First-principles data

an O vacancy holding one H in amorphous Ga-Sn oxide (Ga:Sn = 1:1) was studied in hybrid DFT (HSE06) (remark: a learned potential made the glass; not checked against measurements), where its standard deviation of the per-H reaction energy for H uptake by the vacancy from H₂ gas across sites, charge state 0 when empty, +1 when filled, EF at the conduction band minimum equals 0.55 eV and its standard deviation of the per-H reaction energy for H uptake by the vacancy from H₂ gas across sites, charge state +2 when empty, +1 when filled, EF at the conduction band minimum equals 0.66 eV.